- Cu(CF3C(O)CC(CF3)O)(hfac) adsorbed on Cu(111), hfac: hexafluoroacetylacetonate: rev-vdW-DF2 nearest-neighbour distance from adsorbate Cu to surface Cu 2.41 angstrom, shortest O–Cu bond length between adsorbate and surface 1.98 angstrom, shortest C–Cu bond length between adsorbate and surface 2.11 angstrom, maximum Cu–O bond distance in the adsorbate 2.06 angstrom, maximum O–C bond distance in the adsorbate 1.27 angstrom, longest carbon-carbon bond length in the adsorbate 1.55 angstrom
- reaction MoCp(CO)2(NO)* + O* → MoCp(CO)(NO)* + CO2* on Mo(321): optB88-vdW//rev-vdW-DF2 (remark: this method puts whole depositions too far uphill) ΔE of reaction with adsorbates at infinite separation 1.02 eV
- metathesis reaction RhCl(PF₃)₂ + SiH₂Cl₂ → RhH(PF₃)₂ + SiHCl₃ in the gas phase: ωB97M-V//ωB97X-D3(BJ) (remark: not checked against measurements) 298 K enthalpy of the transition structure for elementary step 1 of 2 on the singlet PES relative to infinitely separated reactants -62.9 kJ/mol
- the gas-phase dissociative electron attachment e⁻ + WCl3(NH2) → WCl2(NH2) + Cl⁻: CCSD(T)//ωB97X-D3(BJ) (remark: not checked against measurements) thermodynamic threshold energy at 0 K 0.16 eV
- H interstitial in amorphous In-Ga-Zn-O (In:Ga:Zn = 1:3:2), mean over 7 sites with 1 In and 1 Zn nearby: HSE06 hybrid DFT (remark: a learned potential made the glass; probably too shallow; leaves out levels buried in the valence band) position of the filled H Kohn–Sham state relative to the CBM at charge -1 -2.33 eV
- amorphous In-Ga oxide (In:Ga = 1:1), In atom (neighbours O at 2.11, 2.12, 2.14, 2.15 and 2.28 Å; nearest metal Ga at 3.15 Å; 4.41 Å from the defect) at an O vacancy (charge +1; the missing O was bonded to 1 In and 2 Ga; nearest metals Ga at 1.9 Å, Ga at 2.0 Å, In at 2.5 Å, In at 2.9 Å and Ga at 3.2 Å): HSE06 on r²SCAN geometries (remark: not checked against measurements; a learned potential made the glass; it may ionize in a larger cell; this method's Ga and In couplings were 30 to 70% too small in two measured radicals; the isotropic part lacks core polarization; this form is never the stable one in HSE06) A_iso(¹¹⁵In) 125 MHz, ¹¹⁵In hyperfine interaction along the principal axis of weakest coupling 122 MHz, second-strongest principal hyperfine coupling to the indium-115 nucleus 123 MHz, ¹¹⁵In HFCC (largest-magnitude principal component) 132 MHz
- AlN(101̄0) (clean surface), C atom (in C3H9Si; bonded to 3 H and Si, and to Al of the surface) of reacted SiMe4 (split into C3H9Si (on Al and N) and CH3 (on Al)), θ = 1.08 nm⁻²: PBEsol ΔSCF on r²SCAN+rVV10 geometries (remark: its lab check passed, but had no case like this; other products may be lower) C 1s core ionization energy (relative to the vacuum level of the surface with no adsorbate, calibrated using one experimental peak) 289.84 eV
- Zr-terminated P6/mmm Zr4Al3(10-10) with a flat, clean surface, cut with its top layer 0.79 Å above the next (Al) layer, primitive surface cell: PBEsol + Boltzmann transport (remark: the same calculation in r2SCAN missed its lab check on pure metals) diffuse scattering fraction 1 - p (0 for specular scattering) 0.161, surface-scattering contribution to the resistivity–thickness product per surface, thick-film limit, averaged over current directions 4.05 μΩ cm nm, dρ/d(1/t) per surface in the thick-film limit, J ∥ [0001] 0.88 μΩ cm nm, dρ/d(1/t) per surface in the thick-film limit, J ∥ [12̄10] 7.22 μΩ cm nm, diffuse scattering fraction 1 - p before relaxation (0 for specular scattering) 0.149, Δρ·d per surface, thick-film limit, p = 0 25.08 μΩ cm nm
- polar orthorhombic (Pca21) ZrO2 with Y on 6.25% of the cation sites and compensating vacancies on 1.56% of the O sites, (111) film at +1% biaxial strain, one quasi-random Zr30Y2O63 cell, uniform polarization reversal with oxygen crossing the cation planes, through Pbcm: r²SCAN+rVV10 mean anion displacement relative to the cations 0.744 angstrom, effective charge per anion over the polarisation reversal path -2.01 e
- pyrrole adsorbed on bare θ-TaN(0001), ending in Ta, undissociated, 1.12 molecules/nm²: rev-vdW-DF2 (remark: the surface is metastable, as it has a lower form) shortest bond from adsorbate C to surface Ta 2.13 angstrom
- CdTe (F-43m), cleavage on the (110) plane, cut between atomic planes 2.32 Å apart, with Cd and Te outermost on both sides: r2SCAN meta-GGA areal density of broken bonds 6.6 per nm², P-wave modulus perpendicular to the plane 63 GPa
- O vacancy with added 2 H near the interface of Si4O5N2 on Si(001), 0.3 Å into the a-Si₄O₅N₂ from interface 1: TASK (remark: one site in one model; shallow levels aren't counted) equilibrium charge state for any Fermi level position in the Si gap 0.00 e
- surface reaction SiHF_ads → SiF_ads + H_ads on NiSi(111), Ni/Si termination: r²SCAN+rVV10//rev-vdW-DF2 (remark: not checked against measurements) ΔE of reaction with adsorbates at infinite separation -0.99 eV
- amorphous In-Zn oxide (In:Zn = 1:3), Zn atom (bonded to 3 O and 1 H; to 4 O without the defect; 1.68 Å from the defect) at an O vacancy holding one H (charge -1; as H on metal; the missing O was bonded to 4 Zn; nearest metals Zn at 1.3 Å, Zn at 1.7 Å, Zn at 1.7 Å, Zn at 2.8 Å and In at 3.3 Å): r2SCAN meta-GGA (remark: not checked against measurements; a learned potential made the glass; it may ionize in a larger cell; metals trap two of the electrons, and in HSE06 such forms are almost never as stable as charge +1; includes a lasting rearrangement of the glass; without the cell's charged background, about 0.2 eV higher per unit of positive charge; with the core hole its sign may differ) initial-state zinc 1s core-electron binding energy minus its mean value in the film without defects 0.21 eV, initial-state Zn 1s core-level binding energy shift relative to the same atom in the defect-free structure 0.35 eV
- gaseous ZnEt(NMe2), name: (dimethylamido)(ethyl)zinc: r²SCAN-D4//ωB97X-D3(BJ) (remark: not checked against measurements) VIE 7.27 eV
- amorphous SiO₂ with 4.1 OH per 100 Å² of surface, reaction Ru(acac)2(CO)2 → Ru(acac)2(CO)* + CO (Ru(acac)2(CO)2 = bis(acetylacetonato)dicarbonylruthenium) at a full inhibitor layer of (dimethylamino)trimethylsilane (bound by SiMe3(NMe2) + H* → SiC3H9* + C2H7N; 2.8 per nm²), less one molecule per cell,, 1.45 nm² supercell: optB88-vdW//r²SCAN+rVV10 (remark: not checked against measurements; one patch of a glass that a learned potential made; the slab has a lower form) ΔE_rxn (separated reactants → adsorbed products) 0.52 eV, net reaction energy with reactants and products at infinite separation 0.74 eV
- amorphous In-Ga-Zn oxide (In:Ga:Zn = 2:1:1), Zn atom (bonded to 4 O at 1.90 to 2.04 Å), defect-free, quenched sample 2: LAK on r²SCAN geometries (remark: such values missed their lab check; a learned potential made the glass) C_Q(⁶⁷Zn) 18.5 MHz
- reaction CO₂* → CO* + O* on Rh(111) precovered with 6.0 CO per nm², surface cell area 1.01 nm²: r²SCAN+rVV10//rev-vdW-DF2 (remark: not checked against measurements; the slab's lower magnetic state isn't used) ΔE of reaction with adsorbates at infinite separation -0.38 eV
- amorphous HfO₂ with 6.7 OH per 100 Å² of surface, reaction O-H* + MoO2Cl2 → O-MoO2Cl* + HCl at a full inhibitor layer of aniline (bound by aniline + OH* → C6H6N* + H2O; 4.2 per nm²), 1.19 nm² supercell, gas pressure 10 Pa: transition-state theory on optB88-vdW//r²SCAN+rVV10 (remark: not checked against measurements; an unconfirmed saddle; one patch of a glass that a learned potential made; with estimated vibrations) kB T² d ln k/dT for the reaction from the adsorbed state at 400 °C 0.53 eV, decadic logarithm of the rate coefficient in s⁻¹ for reaction out of the adsorbed state at 400 °C 6.7, log10 of the reaction probability at 400 °C -6.5
- (100)-oriented β-ZrF₄ surface, reaction Zr* + 4 F* + 2 THF(g) → Zr vacancy + ZrF4(THF)2(g) at a top Zr atom (originally bonded to 6 F), 1.54 nm² surface cell: rev-vdW-DF2//r²SCAN+rVV10 (remark: not checked against measurements) energy change of the overall reaction per etched atom 0.91 eV
- gas-phase dissociation GaMe(NMe2)2⁻ → Ga(NMe2)2 + CH3⁻: ωB97M-V//ωB97X-D3(BJ) (remark: not checked against measurements; the ion is at best metastable) dissociation energy at 0 K 3.14 eV
- thermal ALD of Al3Sc on Al/Sc-terminated Al3Sc(111) from ScCp3, then Al(CH3)3, then H2, doses: 10 Pa for 2 s then 100 Pa for 10 s then 100 Pa for 10 s, with 5 s purges: a mean-field microkinetic model on r²SCAN+rVV10//rev-vdW-DF2 (worse than guessing on published processes) (remark: this model missed its lab check; the precursor already loosens a ligand as it lands; the model has no sink for the precursor's carbon, so any that stays limits growth; saturation is unsure, as dense layers rebuild the surface; the cycles deposit an excess of the co-reactant's metal, with solid C favoured; the co-reactant alone keeps depositing its own metal) net Al atom uptake per ALD cycle at 300 °C 2.4 atoms/nm², net Sc atom uptake per ALD cycle at 300 °C 0.00 atoms/nm², net Al atom uptake per ALD cycle at 400 °C 73 atoms/nm², net Sc atom uptake per ALD cycle at 400 °C 0.14 atoms/nm²
- amorphous mixed oxide of indium, gallium and zinc in the atomic proportions 3:2:1, Zn atom (bonded to 4 O at 1.95 to 2.12 Å), pristine, quenched model 1: HSE06 on r²SCAN geometries (remark: such values missed their lab check; a learned potential made the glass) C_Q(⁶⁷Zn) 20.1 MHz
- Hf9Ni11 (I4/m), r2SCAN structure: HSE06 + Boltzmann transport with a constant mean free path (remark: the same calculation in r2SCAN missed its lab check) apparent carrier density 1/(e·abs(⟨RH⟩)) at 295 K 0.967 ×10²² cm⁻³, μH(295 K) per nm of mean free path 2.60 cm²/Vs